compound & symmetry & case & functional & remark & result \\
\hline
the gas-phase dissociation MoCl2Br2⁻ → MoClBr2⁻ + Cl & - & - & ωB97M-V//ωB97X-D3(BJ) & not checked against measurements & dissociation energy at 0 K 3.64 eV \\
fcc Cu symmetric tilt Σ5 (310)/[001] GB with Mg solute & - & 0.81 nm² per solute atom & RPBE & the same calculation in r2SCAN missed its lab check & segregation energy from a substitutional site in bulk Cu (negative if bound) (most stable site) -0.79 eV \\
wurtzite GaN alloyed with Sc at 12.5% of the cation sites & - & no applied stress, one SQS realization with cell contents Ga$_{42}$Sc$_{6}$N$_{48}$ & r2SCAN+rVV10 & - & effective coordination number of Ga 4.0; mean bond length of Ga 1.950 Å; effective coordination number of Sc 4.0; mean bond length of Sc 2.064 Å; effective coordination number of N 4.0; mean bond length of N 1.961 Å \\
IrH(CO)$_{3}$* dissociation to Ir(CO)$_{3}$* + H* on the IrAl(110) surface exposing both Al and Ir & - & - & optB88-vdW//rev-vdW-DF2 & this method puts whole depositions too far uphill & reaction energy (each species adsorbed separately) -0.57 eV \\
*SiH$_{2}$N(CH$_{3}$)$_{2}$ → *N(CH$_{3}$)$_{2}$ + *SiH$_{2}$ on the Si-terminated (110) facet of Mo$_{3}$Si & - & - & rev-vdW-DF2 & further bonds break past the saddle & N-Si distance in the transition state (breaking bond) 2.84 Å; magnitude of the transition state's imaginary frequency (rigid slab) 133 cm-1; net Bader charge on the adsorbate in the transition state -0.88 e; zero-point correction to the forward barrier -0.09 eV \\
polar orthorhombic (Pca21) HfO2 with Ce on 6.25% of the cation sites & - & (111) film at -1% biaxial strain, one quasi-random Hf30Ce2O64 cell, uniform polarization reversal with oxygen crossing the cation planes, through Pbcm & r2SCAN+rVV10 & not checked against measurements & switching barrier 158.2 meV per formula unit; energy of the reversed state relative to the start, with the dopants left in place 2.8 meV per formula unit; spontaneous polarization (half the charge switched along c) 68.2 μC/cm²; spontaneous polarization (normal to the film) 40.2 μC/cm² \\
TiF$_{4}$* dissociation to TiF$_{3}$* + F* on the TiN(100) surface exposing both N and Ti & - & - & rev-vdW-DF2 & this method puts whole depositions too far uphill & reaction energy (each species adsorbed separately) 1.22 eV \\
W(CO)$_{6}$ adsorbed on Si-terminated t-WSi$_{2}$(112) & - & - & optB88-vdW//rev-vdW-DF2 & the same calculation in rev-vdW-DF2 missed its lab check & adsorption energy (negative if bound) -0.85 eV; formation energy (against W(s), CH4(g), H2O(g) and H2(g)) 9.98 eV \\
non-crystalline SiO$_{2}$ with 4.1 surface OH groups per square nanometer & - & reaction O-H* + Hf(MeCp)2Me(OMe) → O-Hf(MeCp)2(OMe)* + CH4 (Hf(MeCp)2Me(OMe) = methoxo(methyl)bis(methylcyclopentadienyl)hafnium) at a full inhibitor layer of bis(dimethylamino)dimethylsilane (bound by SiMe2(NMe2)2 + H* → SiC4H12N* + C2H7N; 2.1 per nm²), less one molecule per cell,, A = 1.45 nm² per cell & ωB97M-V//r2SCAN+rVV10 & not checked against measurements; one patch of a glass that a learned potential made; the reference layer relaxed to a lower form; the slab has a lower form & transition-state energy (relative to the separated reactants) 0.06 eV; activation barrier (from the adsorbed state) 1.11 eV; shift of the transition-state energy by the inhibitor (inhibited less uninhibited surface, each at its best site) 0.67 eV; reaction energy (from the separated reactants to the adsorbed products) -2.42 eV; reaction energy (from the separated reactants to the separated products) -2.30 eV \\
Si-site Ta at the Σ11 symmetric tilt grain boundary with (113) boundary plane and [1$\bar{1}$0] tilt axis in fluorite CoSi$_{2}$ & - & 0.94 nm² per solute atom & PBEsol & not checked against measurements & segregation energy from a substitutional site in bulk CoSi2 (negative if bound) (most stable site) -0.52 eV \\
monoclinic ZrO2 & P21/c & interstitial Mn, in the growth that favours it most, with chemical potentials relative to the elements of 0 eV for Mn & r2SCAN with HSE06 band edges & a lower state may be missing; the defect may not keep this charge in a larger cell; not checked against measurements & formation energy with Fermi level at valence band top (charge -3) 18.50 eV \\
bare W(110) versus amorphous Si3N4 with 4.3 NH2 and 4.3 NH per nm² & - & initial uptake of MoO2Cl2 after the inhibitor dichlorodimethylsilane (100 Pa; a full layer wherever it stays), precursor at 10 Pa & transition-state theory on optB88-vdW//r2SCAN+rVV10 (no better than guessing on published processes) & r2SCAN+rVV10 missed its lab check on sticking probabilities; first steps on ideal surfaces, not a film's selectivity; one patch of a glass that a learned potential made; the slab has a lower form; this approach missed its lab check on selectivity; uptake on W(110) may be too high & log10 of the uptake rate on W(110) over that on Si3N4 (250 °C) 10.4; log10 of the uptake rate on W(110) over that on Si3N4 (400 °C) 9.4; log10 of the uptake rate on W(110) over that on Si3N4 (550 °C) 8.6 \\
bare, distorted (100) surface of cubic TaN & - & O atom (bonded to H and C, and to Ta of the surface; donating an H bond to O) of intact adsorbed acetylacetone (enol), adsorbed at a surface density of 0.65 × 10¹⁴ per cm² & r2SCAN ΔSCF on r2SCAN+rVV10 geometries & not checked against measurements; the thin slab distorts; the surface is metastable, as it has a lower form; the slab is probably too thin, so it may be 0.4 eV off; at best metastable, as a reacted form is lower & core-level O 1s binding-energy shift (relative to O bonded to H and C in gaseous Hacac, after adding the adsorbate-free surface's work function) -2.26 eV; initial-state part of the O 1s shift (relative to O bonded to H and C in gaseous Hacac, after adding the adsorbate-free surface's work function) 0.21 eV; final-state (screening) part of the O 1s shift (relative to O bonded to H and C in gaseous Hacac, after adding the adsorbate-free surface's work function) -2.47 eV \\
gaseous NCl & - & name: nitrogen monochloride & ωB97M-V//ωB97X-D3(BJ) & the ion is at best metastable & change in the anion's energy on relaxing from the neutral's geometry -0.17 eV \\
Langmuir-Hinshelwood step O* + C5H5* → OH* + cyclo[CCHCHCHCH]* on the (321) facet of Mo & - & - & optB88-vdW//rev-vdW-DF2 & not checked against measurements & reaction energy (each species adsorbed separately) 0.49 eV \\
rock-salt TiC & Fm-3m & vacancy of C & RPBE & not checked against measurements & relaxation volume 0.9 Å³; slope of the formation energy with tensile biaxial strain in the (001) plane -19 meV/%; slope of the formation energy with tensile strain under uniaxial stress along [100] -8 meV/% \\